Computed values

We ran DFT (PBEsol) on AlInP2 in P-4m2 (-1.5% biaxial strain in the (100) plane) and found that its volume per atom is 22.3 Å³ per atom.
We ran DFT (PBEsol) on Ag2AlBS4 in I-4 (-0.75% biaxial strain in the (001) plane) and found that its static ε_r is 9.1.
We ran HSE06 hybrid DFT on spinel CdIn2O4 in Fd-3m (+2.4% biaxial strain in the (111) plane) and found that its computed band gap is 2.34 eV.
When Al4CuPtRh2 in R-3m is calculated with OFR2, the volume per atom is 13.3 Å³ per atom.
When AlB2P2Sb in P3m1 is calculated with HSE06 hybrid DFT, the minimum optical phonon frequency ω_min at the Γ point (imaginary modes negative) is 102.5 cm^-1.
We ran rev-vdW-DF2 on PtB in P63/mmc and found that its density of electronic states g(E) within roughly 0.2 eV on either side of the Fermi level is 0.452 states/eV per atom and its avg. Fermi velocity v_F is 5.417 10⁵ m/s.
We ran DFT (PBEsol) on AgOSc in P4/nmm and found that its theoretical density is 6.105 g/cm3, its mean nearest-neighbour distance is 2.286 angstrom, its a-axis length is 3.631 angstrom, its lattice constant c is 6.964 angstrom and its mean Sc-site bond distance (CN = 4) is 2.059 angstrom.
When Co3Cs2KSe6 in C2/m is calculated with MACE-MPA-0 (machine-learned potential) (remark: without LO-TO splitting), the highest optical phonon frequency at Γ is 236 cm^-1.
We ran DFT (PBEsol) on FeNaS3 in R-3 (+2% biaxial strain in the (0001) plane) and found that its volume per atom is 18.9 Å³ per atom.
When As2NbNiSr in I-4m2 is calculated with DFT (PBEsol) (remark: without LO-TO splitting), the highest optical phonon frequency at Γ is 286 cm^-1.
We ran DFT (PBEsol) on Ir7PdSi4 in I-42m and found that its elastic stiffness constant C33 is 458.8 GPa, its elastic stiffness constant C44 is 45.30 GPa, its Poisson's ratio (Hill) is 0.371, its polycrystalline longitudinal elastic wave velocity v_l is 4.949 km/s, its polycrystalline shear wave velocity is 2.242 km/s and its θ_D^el is 307.6 K.
When Bi2Br2STe in P3m1 (on the lattice of Bi2STeCl2) is calculated with rVV10, the computed minimum direct band gap is 1.004 eV.
We ran DFT (PBEsol) on Cd2F6Sr in P-31m and found that its direction-averaged hole mass m_h (harmonic mean) is 3.664 mₑ, its Voigt–Reuss–Hill shear modulus is 19.04 GPa, its polycrystalline Young's modulus (Hill) is 51.69 GPa, its elastic stiffness constant C11 is 96.72 GPa, its elastic stiffness constant C12 is 60.61 GPa and its elastic stiffness constant C13 is 52.92 GPa.
We ran MS-PBEl on As2Ir2Zr in I4/mmm (remark: doubtful: it includes the strain energy of another functional's geometry) and found that its ΔE_f is -0.30 eV atom⁻¹.
We ran r2SCAN0 on AsNiSc in F-43m (-1.5% biaxial strain in the (001) plane) and found that its computed band gap is 1.37 eV.
We ran r2SCAN meta-GGA on Ni7Pt in Fm-3m and found that its density of electronic states g(E) within roughly 0.2 eV on either side of the Fermi level is 1.086 states/eV per atom, its electron spin polarization in an energy window around E_F is -74.03 % and its highest spin moment of any atom is 0.882 μ_B.
When CuGeInS4 in I-4 (+1% biaxial strain in the (100) plane) is calculated with r2SCAN meta-GGA, the volume per atom is 22.6 Å³ per atom.
When Ag5Pt in P-62m is calculated with DFT (PBEsol), the electrical resistivity at 300 K is 2.7 μΩ·cm.
When Al5As2P2Sb in R3m is calculated with HSE06 hybrid DFT, the volume per atom is 23.1 Å³ per atom.
We ran r2SCANh+SOC on Bi2Se3 in P2_1/m (-4.5% biaxial strain in the (100) plane, other dimensions held) and found that its computed band gap is 0.78 eV. In experiments on unstrained Bi2Se3 (tetradymite, R-3m), the band gap is 0.27 eV (298 K).
We ran AM05 on Al3AsN2 in P3m1 and found that its volume per atom is 13.7 Å³ per atom.
We ran r2SCAN meta-GGA on Ti2Ge in P4/nmm and found that its density of electronic states g(E) within roughly 0.2 eV on either side of the Fermi level is 0.846 states/eV per atom.
We ran SOGGA on CaMo2O5 in P2_1/m (remark: doubtful: it includes the strain energy of another functional's geometry) and found that its ΔE_f is -2.05 eV atom⁻¹.
We ran r2SCAN meta-GGA on Al9HfNbW in Fmm2 (remark: doubtful) and found that its electrical resistivity at 300 K is 39.4 μΩ·cm.